Calculated properties

When Cd2SnCuS4 in Imm2 is calculated with PBEsol+DMFT, the largest lasting magnetic moment of any d shell in the paramagnetic regime is 0.009 μB, the largest instantaneous d-electron local moment is 0.316 μB and the mass enhancement m*/m is 1.001.
When hexagonal Cs3Cl2Br in P-6m2 is calculated with PBEsol, the frequency of the lowest Γ-point optical mode (negative values denote imaginary frequencies) is 34.78 1/cm, the mean high-frequency relative permittivity is 2.584, the mean long-wavelength refractive index is 1.607 and the optical anisotropy Δn (n_e − n_o) is 0.036.